Computed values

| Formula | Case | Theory | Remark | Result |
|---|---|---|---|---|
| O interstitial near the amorphous HfO2/amorphous InGaZn4O7 interface | d = 1.0 Å from interface 2 into a-InGaZn4O7, bonding: 2 O (q = +2), 2 Hf + 1 Zn (q = -2) | TASK | one site in one model; a metastable level in HSE06; the glass itself may hold the carrier; the same calculation in HSE06 missed its lab check | +2/+1 trap level above the valence band edge of amorphous InGaZn4O7 0.21 eV |
| O interstitial near the amorphous Al2O3/amorphous InGaZn4O7 interface | d = 0.1 Å from interface 1 into a-Al2O3, bonding: 2 O (q = +2), 2 Al + 3 Zn (q = -2) | r²SCAN | one site in one model; the glass itself may hold the carrier; not converged with the cell's size; its depth differs with its charge; the same calculation in HSE06 missed its lab check | +2/0 trap level above the valence band edge of amorphous InGaZn4O7 0.19 eV |